## Mn2O8Sn3 in P6_3mc
r²SCAN results
E_form: -1.8 eV/atom

## CV2Zn MAX phase
r²SCAN results
E_form: -0.4 eV/atom

## B4La2Rh5 in Fmmm
r²SCAN results
E_form: -0.8 eV/atom

## Ge3V2Zr3 in P6_3/mcm
r²SCAN results
E_form: -0.8 eV/atom

## Cu3Ga2Sc in P6_3/mmc
r²SCAN results
E_form: -0.3 eV/atom

## Ba2S3 in I41md
r²SCAN results
E_form: -1.9 eV/atom

## TaNb2B6 in P6/mmm
r²SCAN results
E_form: -0.7 eV/atom

## half-Heusler IrSbZr
r²SCAN results
E_form: -1.1 eV/atom

## Be4RuTa in F-43m
MS2 results
E_form: -0.4 eV/atom

## Co9LaSi4 in I4/mcm
r²SCAN results
E_form: -0.4 eV/atom

## B2CoFe in Pmn2_1
r²SCAN results
E_form: -0.2 eV/atom

## FeO in C2/c
r2SCAN+U results
E_form: -1.4 eV/atom
measured: FeO (Fm-3m): formation enthalpy = -63.7 kcal/mol, or -1.38 eV/atom (nominal FeO)

## Fe6Al2B in P-62m
r²SCAN results
E_form: -0.2 eV/atom

## HfSbTe in Immm
r²SCAN results
E_form: -0.7 eV/atom

## Sr6Mg7H26 in C2/m
r²SCAN results
E_form: -0.5 eV/atom

## Sr4Zn in I4/mmm
r²SCAN results
E_form: -0.1 eV/atom

## Rb2S4W in Pnma
r2SCAN+rVV10 results
E_form: -1.2 eV/atom

## GaO3Tl in Pnma, ISPIN = 1
r2SCAN+U results
E_form: -1.5 eV/atom

## Ba3O5Si in I4/mcm
HSE results
E_form: -3.0 eV/atom

## GdO16V4Y3 in C222
r²SCAN results
E_form: -3.3 eV/atom

## As2Mn2Sr in I4/mmm
r2SCANh results
E_form: -1.0 eV/atom

## N6YZr5 in P-3m1
r²SCAN results
E_form: -1.9 eV/atom

## GdB in Cmcm
r²SCAN results
E_form: -0.4 eV/atom

## inverse trirutile Cr2WO6 in P42/mnm
r2SCAN+U+rVV10 results
E_form: -2.3 eV/atom

## MnPd5 in P-62m
r²SCAN results
E_form: -0.2 eV/atom

## C3Ti2V2 in C2/m
r²SCAN results
E_form: -0.8 eV/atom

## LaO6RuSrZn in Pc
r²SCAN results
E_form: -2.4 eV/atom

## Au2GaBO4 in I-4
r²SCAN results
E_form: -1.1 eV/atom

## Mn2Ga5 in P4/mbm
r²SCAN results
E_form: -0.1 eV/atom

## GeMg3Rh3 in R-3m
r²SCAN results
E_form: -0.6 eV/atom

## Ba5(BO3)3Br in C2221
PBE0 results
E_form: -2.9 eV/atom

## AuPSi in R3m
r²SCAN results
E_form: -0.2 eV/atom